Simulation summary

CuPS in Pmn21 by r2SCAN-L -> density of states within about 0.2 eV of the Fermi level 0.351 states/eV per atom